First-principles data

With AMSET in r²SCAN with spin-orbit coupling, we obtain for AgZn2InTe4 [I-4] (temperature: 300, carriers: electrons, doping: 19) a mobility of electrons at 300 K by AMSET of 1062 cm²/(V s), a Seebeck coefficient with 10¹⁹ electrons per cm³ at 300 K by AMSET of -71 μV/K and a peak power factor with electrons at 300 K by AMSET of 6.9 μW/(cm K²).
With AMSET in r²SCAN with spin-orbit coupling, we obtain for MgCdSe2 [P-4m2] (temperature: 300, carriers: electrons, doping: 19) a mobility of electrons at 300 K by AMSET of 204 cm²/(V s), a Seebeck coefficient with 10¹⁹ electrons per cm³ at 300 K by AMSET of -115 μV/K and a peak power factor with electrons at 300 K by AMSET of 4.9 μW/(cm K²).
Calculations on Sr5Au2O8 [I4/mmm] (temperature: 300, carriers: electrons, doping: 19) with AMSET in r²SCAN with spin-orbit coupling yield a mobility of electrons at 300 K by AMSET of 20 cm²/(V s), a Seebeck coefficient with 10¹⁹ electrons per cm³ at 300 K by AMSET of -227 μV/K and a peak power factor with electrons at 300 K by AMSET of 5.1 μW/(cm K²).
With AMSET in r²SCAN with spin-orbit coupling, we obtain for Cu2CdGeSeS3 [Cm] (temperature: 300, carriers: electrons, doping: 19) a mobility of electrons at 300 K by AMSET of 755 cm²/(V s), a Seebeck coefficient with 10¹⁹ electrons per cm³ at 300 K by AMSET of -93 μV/K and a peak power factor with electrons at 300 K by AMSET of 7.4 μW/(cm K²).
Calculations on Cd2SnGeP4 [I-4] (temperature: 300, carriers: electrons, doping: 19) with AMSET in r²SCAN with spin-orbit coupling yield a mobility of electrons at 300 K by AMSET of 2518 cm²/(V s), a Seebeck coefficient with 10¹⁹ electrons per cm³ at 300 K by AMSET of -76 μV/K and a peak power factor with electrons at 300 K by AMSET of 10.4 μW/(cm K²).
With AMSET in r²SCAN with spin-orbit coupling, we obtain for Ag3PSe4 [Pmn21] (temperature: 300, carriers: electrons, doping: 19) a mobility of electrons at 300 K by AMSET of 211 cm²/(V s), a Seebeck coefficient with 10¹⁹ electrons per cm³ at 300 K by AMSET of -122 μV/K and a peak power factor with electrons at 300 K by AMSET of 7.1 μW/(cm K²).
Calculations on TiNF [Pmmn] (temperature: 300, carriers: electrons, doping: 19) with AMSET in r²SCAN yield a mobility of electrons at 300 K by AMSET of 74 cm²/(V s), a Seebeck coefficient with 10¹⁹ electrons per cm³ at 300 K by AMSET of -326 μV/K and a peak power factor with electrons at 300 K by AMSET of 15.4 μW/(cm K²).